{"compound": "wz-CoO(0001) with 5.7 bridging OH nm⁻², as a model of the native oxide on cobalt", "system": "reaction Mo(CO)6 → Mo(CO)5* + CO, surface cell area 1.40 nm²", "method": "r2SCAN+rVV10", "length of the new Mo-O bond in the product [Å]": 2.31}